Computed values

[r2SCAN] La2Pd3RhSi4 [P-4m2]: stiffness matrix element C11 = 209 GPa, stiffness matrix element C12 = 69.7 GPa, stiffness matrix element C13 = 109 GPa, stiffness matrix element C33 = 186 GPa, stiffness matrix element C44 = 72.7 GPa, stiffness matrix element C66 = 15.7 GPa
[HSE06] EuFrPS4 [P2_1/m]: calculated direct gap Eg^dir = 2.10 eV
[r2SCAN] Cu5Au2Ga [I4/mmm]: ε′(633 nm) = -14, imaginary dielectric function ε2(633 nm) = 5.8
[r2SCAN] Li4BiCuO6 [C2]: magnitude of the spin contribution to the copper magnetic moment in the presence of SOC = 1.00 μ_B, magnitude of the spin contribution to the oxygen magnetic moment in the presence of SOC = 0.15 μ_B
[r2SCAN] Ba3Ga2Zn9 [Immm]: electronic DOS at the Fermi energy = 0.61 per eV per atom
[r2SCAN] AcCsO3Zn [P2_1/m]: magnitude of e²qQ/h at the Zn site = 31.1 MHz, highest nuclear quadrupole resonance frequency of zinc = 8.63 MHz, electric field gradient Vzz at Ac = 54.6 ×10²¹ V/m², quadrupole asymmetry parameter for actinium = 0.00
[r2SCAN] GaNb2S4 [Imm2]: CIELAB lightness L* = 67, CIE a* = 1, CIELAB b* = -5, chroma in the CIE L*a*b* colour space = 5
[HSE06] AuCs2PS4 [Pbcm]: calculated band gap Eg = 3.03 eV
[r2SCAN+U+rVV10] Na3Tl3CrBr8 [C2/m]: average net Bader charge per Na atom = 0.87 e, average net Bader charge per Tl atom = 0.68 e, average net Bader charge per Cr atom = 1.29 e, average net Bader charge per Br atom = -0.74 e
[r2SCAN+rVV10] CsKP2Yb2 [P4mm]: electric field gradient Vzz at Cs = -2.71 ×10²¹ V/m², quadrupole asymmetry parameter for cesium = 0.00, magnitude of e²qQ/h at the Cs site = 0.225 MHz, highest nuclear quadrupole resonance frequency of cesium = 0.048 MHz, electric field gradient Vzz at K = -1.08 ×10²¹ V/m², quadrupole asymmetry parameter for potassium = 0.00
[r2SCAN] F5ScSn [Immm]: stiffness matrix element C11 = 178 GPa, stiffness matrix element C12 = 53.9 GPa, stiffness matrix element C13 = 18.7 GPa, stiffness matrix element C22 = 88.9 GPa, stiffness matrix element C23 = 16.2 GPa, stiffness matrix element C33 = 220 GPa
[r2SCAN] Ni2PdRu [P4/mmm], ruthenium-99 Mössbauer spectra: ruthenium isomer shift referenced to metallic ruthenium = 0.04 mm/s, e²qQ for Ru = -0.03 mm/s, electric field gradient Vzz at Ru = -0.40 ×10²¹ V/m², quadrupole asymmetry parameter for ruthenium = 0.00